Calculated properties

At the r2SCAN level, Be(BF4)F [P63mc] shows a theoretical density of 1.56 g/cm3 and a cohesive energy (E_coh) of 5.24 eV per atom.
At the r2SCAN level, CrH(NH2)2 [C2/c] shows an average volume per atom of 8.5 Å³ per atom.
According to PBE, Sb3AsO6 [R-3m] has an average volume per atom of 19.6 Å³ per atom.
At the HSE06 level, Ag2SiP2 [I-42d] shows a formation energy of -0.14 eV per atom.
According to r2SCAN, TiGa2 [I41/amd] has a formation energy of -0.48 eV per atom.
According to r2SCAN+rVV10, O3-NaTiO2 has an average volume per atom of 10.5 Å³ per atom.
At the r2SCAN level, Ba3Ti4F18 [P-1] shows an average volume per atom of 16.7 Å³ per atom.
At the r2SCAN level, Lu7Pt4Ge6 [Fmmm] shows a theoretical density of 11.88 g/cm3, an energy above the convex hull of competing phases of 154 meV per atom, a cohesive energy (E_coh) of 5.44 eV per atom and a Fermi-level density of states of 0.30 per eV per atom.
According to r2SCAN+rVV10, KSb2Cl7 [Ima2] has an average volume per atom of 31.1 Å³ per atom.
According to r2SCAN, ScZr3N5 [Cm] has an average volume per atom of 13.3 Å³ per atom.
At the PBE level, NaHfFeH6 [F-43m] shows a theoretical density of 6.37 g/cm3, a cohesive energy (E_coh) of 3.13 eV per atom and a Fermi-level density of states of 0.23 per eV per atom.
At the r2SCAN level, Na2Li2PbO4 [Cmcm] shows a net spin moment of 0.00 μB per atom.